Computed values

Calculations on RuO4 adsorbed on a full inhibitor layer of butanoic acid (bound by nPrCOOH + OH* → C4H7O2* + H2O; 3.4 per nm²), less one molecule per cell, on OH-terminated amorphous SiO2 (4.1 OH nm⁻²) (1.45 nm² supercell) with r²SCAN+rVV10 (remark: one patch of a glass that a learned potential made; the slab has a lower form) yield a closest Ru···O contact, Ru of the molecule to O of the surface of 3.00 Å, a Ru height of the precursor above the pristine layer's top heavy atom of -2.2 Å and a total Bader charge of the adsorbed molecule of -0.05 e.